non-crystalline Ga-Zn oxide of metal composition Ga:Zn = 5:1, Ga atom (with a share of the trapped electrons; neighbours O at 1.89, 1.93 and 1.96 Å; H at 2.13 Å; nearest metal Ga at 2.51 Å; 1.59 Å from the defect) at an O vacancy holding one H (charge -1; as H on metal; the missing O was bonded to 3 Ga; nearest metals Ga at 1.6 Å, Ga at 2.1 Å, Ga at 2.2 Å, Zn at 3.2 Å and Ga at 3.6 Å)
functional: HSE06 on r2SCAN geometries
remark: such values missed their lab check; a learned potential made the glass; metals trap two of the electrons
⁷¹Ga quadrupole coupling C_Q (eQV_zz/h): -21.7 MHz
quadrupolar asymmetry: 0.68